Calculated properties

[r²SCAN, from the optical spectrum] Co3 Ge1 Si5 (Cmce): plasma frequency of the Drude term = 4.47 eV
[r2SCAN meta-GGA] B3 Ca1 O7 Sc1 (P2₁): ρ = 3.63 g cm⁻³, energy relative to competing phases = 14 meV atom⁻¹, cohesive energy Ec = 6.78 eV/atom